Density: theory against experiment

### HfI4 (C2/c)
| source | value | notes |
|---|---|---|
| r2SCAN+rVV10 | 5.65 g/cm³ | calculated |
| experiment | 5.6 g/cm³ | - |
| experiment | 5.5 g/cm³ | - |

### hexagonal Na3Sb (P63/mmc)
| source | value | notes |
|---|---|---|
| PBE | 2.662 g/cm³ | calculated |
| PBEsol | 2.746 g/cm³ | calculated |
| r²SCAN | 2.727 g/cm³ | calculated |
| experiment | 2.69 g/cm³ | Na3As type, X-ray density |
| experiment | 2.67 g/cm³ | hexagonal, calculated density |

### gamma-Bi2MoO6
| source | value | notes |
|---|---|---|
| PBEsol | 8.24 g/cm³ | calculated |
| r2SCANh | 8.1 g/cm³ | calculated |
| r²SCAN | 8.07 g/cm³ | calculated |
| experiment | 8.26 g/cm³ | γ, koechlinite, pycnometry |
| experiment | 8.25 g/cm³ | γ, koechlinite, X-ray density |
| experiment | 8.28 g/cm³ | koechlinite, X-ray density |

### zinc-blende CdS (F-43m)
| source | value | notes |
|---|---|---|
| PBE | 4.597 g/cm³ | calculated |
| r²SCAN | 4.72 g/cm³ | calculated |
| PBEsol | 4.836 g/cm³ | calculated |
| experiment | 4.82 g/cm³ | cubic |
| experiment | 4838 kg/m³, or 4.838 g/cm³ | sphalerite |
| experiment | 4.835 g/cm³ | sphalerite, 298 K, X-ray density |

### orthorhombic LuFeO3 (Pnma)
| source | value | notes |
|---|---|---|
| HSE06 | 8.39 g/cm³ | calculated |
| r2SCAN+U | 8.44 g/cm³ | calculated |
| r²SCAN | 8.51 g/cm³ | calculated |
| experiment | 8.46 g/cm³ | single crystal, X-ray density, X-ray diffraction |

### CaTm2S4 (Pnma)
| source | value | notes |
|---|---|---|
| r²SCAN | 5.25 g/cm³ | calculated |
| experiment | 5.25 g/cm³ | orthorhombic |

### Ni2SiO4 (Fd-3m)
| source | value | notes |
|---|---|---|
| PBE | 5.19 g/cm³ | calculated |
| PBEsol | 5.391 g/cm³ | calculated |
| r²SCAN | 5.35 g/cm³ | calculated |
| experiment | 5.35 g/cm³ | spinel, 298 K, X-ray |
| experiment | 5.351 g/cm³ | spinel, single crystal, 298 K |

### stannite Cu2FeSnS4
| source | value | notes |
|---|---|---|
| PBE | 4.441 g/cm³ | calculated |
| r2SCAN+rVV10 | 4.59 g/cm³ | calculated |
| r²SCAN | 4.53 g/cm³ | calculated |
| experiment | 4.5 g/cm³ | stannite |